Calculated properties

When wurtzite GaN with Ca on 25% of the cation sites and Si on 25% of the cation sites (stress-free, one quasi-random Ga24Ca12Si12N48 cell, uniform polarization reversal through the layered hexagonal structure) is calculated with DFT (r2SCAN) (remark: not checked against measurements), the polarization reversal barrier is 362.1 meV per formula unit, the total energy change on polarization reversal with the dopant configuration frozen is 5.2 meV per formula unit and the Ps = ΔP/2 along the c axis is 119.9 μC cm⁻². We ran DFT (LDA) on B4-type GaN with 33.3% of its cation sites occupied by Sc, columnar dopant ordering along the c axis (stress: 0, cell: Ga32Sc16N48, polarization reversal path: lowest found without constraints, formula units switched: 48) (remark: not checked against measurements) and found that its polarization reversal barrier is 91.1 meV per formula unit. We ran DFT (LDA) on polar orthorhombic Hf0.5Zr0.5O2 (space group 29) with cation-site Mn at 6.25% and compensating O vacancies on 3.12% of the O sublattice (stress-free, single Hf15Zr15Mn2O62 special quasirandom structure, collective polarization reversal through the Pbcm intermediate with oxygen crossing the cation planes) (remark: not checked against measurements) and found that its polarization reversal barrier is 134.7 meV per formula unit, its total energy change on polarization reversal with the dopant configuration frozen is 1.2 meV per formula unit and its Ps = ΔP/2 along the c axis is 64.7 μC cm⁻². We ran r2SCAN+rVV10 on Pca2₁ Hf0.5Zr0.5O2 with 6.25% Ti on the cation sites (uniform switching through the tetragonal structure, (111) film, ε_biax = -1%, one quasirandom Hf15Zr15Ti2O64 cell) (remark: not checked against measurements) and found that its polarization reversal barrier is 57.0 meV per formula unit, its total energy change on polarization reversal with the dopant configuration frozen is 1.1 meV per formula unit, its Ps = ΔP/2 along the c axis is 56.1 μC cm⁻² and its spontaneous polarisation normal to the film surface, Ps,⊥ is 33.1 μC cm⁻². We ran DFT (r2SCAN) on polar orthorhombic (Pca21) Hf0.5Zr0.5O2 with Ge on 6.25% of the cation sites ((111) film at +2% biaxial strain, one quasi-random Hf15Zr15Ge2O64 cell, uniform polarization reversal with oxygen crossing the cation planes, through Pbcm) (remark: not checked against measurements) and found that its polarization reversal barrier is 212.6 meV per formula unit, its total energy change on polarization reversal with the dopant configuration frozen is 4.9 meV per formula unit and its Ps = ΔP/2 along the c axis is 86.6 μC cm⁻². We ran r2SCAN+rVV10 on wurtzite Al0.67Sc0.33N doped with 16.7% Ga on the cation sites ((0001) thin film, in-plane biaxial strain +3%, one Al24Sc16Ga8N48 quasirandom supercell, homogeneous ferroelectric switching along the path through the planar h-BN-like configuration) (remark: not checked against measurements) and found that its polarization reversal barrier is 105.8 meV per formula unit and its total energy change on polarization reversal with the dopant configuration frozen is 2.9 meV per formula unit. We ran DFT (r2SCAN) on Gd–Sc co-doped polar o-phase ZrO2 (Pca2_1) with Gd on 3.12% and Sc on 3.12% of cation sites, compensated by vacancies on 1.56% of O sites (0 GPa, one Zr30GdScO63 quasirandom supercell, spatially uniform +P to −P switching, tetragonal pathway) (remark: not checked against measurements) and found that its polarization reversal barrier is 31.8 meV per formula unit, its total energy change on polarization reversal with the dopant configuration frozen is 9.3 meV per formula unit and its Ps = ΔP/2 along the c axis is 47.3 μC cm⁻². When wurtzite GaN with 12.5% Zn and 12.5% Zr on the cation sublattice (stress-free, single Ga36Zn6Zr6N48 special quasirandom structure, lowest-barrier path found without constraints for polarization reversal in 48 formula units) is calculated with DFT-PBEsol (remark: not checked against measurements), the polarization reversal barrier is 86.4 meV per formula unit. We ran DFT (r2SCAN) on polar orthorhombic (Pca21) HfO2 with Y on 12.5% of the cation sites and F on 6.25% of the anion sites (stress-free, one quasi-random Hf28Y4O60F4 cell, uniform polarization reversal with the polar and spacer layers swapping roles) (remark: not checked against measurements; another path to the same state is lower) and found that its polarization reversal barrier is 91.0 meV per formula unit. When Pca2₁ HfO2 (stress-free, uniform polarization reversal with oxygen crossing the cation planes, through Pbcm) is calculated with DFT-PBEsol (remark: not checked against measurements), the polarization reversal barrier is 170.5 meV per formula unit and the Ps = ΔP/2 along the c axis is 67.7 μC cm⁻². We ran DFT (r2SCAN) on wurtzite GaN with 25% Sc on the cation sublattice, the Sc atoms occupying only every other basal plane (stress: 0, cell: Ga36Sc12N48, polarization reversal path: lowest found without constraints, formula units switched: 48) (remark: not checked against measurements) and found that its polarization reversal barrier is 88.9 meV per formula unit. We ran DFT-PBEsol on polar orthorhombic (Pca21) Hf0.5Zr0.5O2 with La on 6.25% of the cation sites and compensating vacancies on 1.56% of the O sites ((111) film at +2% biaxial strain, one quasi-random Hf15Zr15La2O63 cell, uniform polarization reversal with the polar and spacer layers swapping roles) (remark: not checked against measurements) and found that its polarization reversal barrier is 25.1 meV per formula unit, its total energy change on polarization reversal with the dopant configuration frozen is 11.6 meV per formula unit and its Ps = ΔP/2 along the c axis is 39.0 μC cm⁻². When wurtzite GaN doped with 8.33% Yb on the cation sites (stress-free, single Ga44Yb4N48 special quasirandom structure, lowest-barrier path found without constraints for polarization reversal in 48 formula units) is calculated with r2SCAN+rVV10 (remark: not checked against measurements), the polarization reversal barrier is 104.2 meV per formula unit. We ran r2SCAN+rVV10 on wurtzite AlN with 12.5% Ca and 12.5% Ge on the cation sublattice (stress-free, single Al36Ca6Ge6N48 special quasirandom structure, lowest-barrier path found without constraints for polarization reversal in 48 formula units) (remark: not checked against measurements) and found that its polarization reversal barrier is 66.5 meV per formula unit. We ran HSE06 on r2SCAN+rVV10 geometries on polar orthorhombic (Pca21) HfO2 with Lu on 3.12% of the cation sites and Ta on 3.12% of the cation sites (stress-free, one quasi-random Hf30LuTaO64 cell, uniform polarization reversal with the polar and spacer layers swapping roles) (remark: not checked against measurements; may be too low, as this method's own top may lie elsewhere; another path to the same state is lower) and found that its polarization reversal barrier is 42.4 meV per formula unit. When Pca2₁ ZrO2 with 3.12% Ge on the cation sites (stress-free, single Zr31GeO64 special quasirandom structure, lowest-barrier path found without constraints for polarization reversal in 32 formula units) is calculated with r2SCAN+rVV10 (remark: not checked against measurements), the polarization reversal barrier is 17.6 meV per formula unit.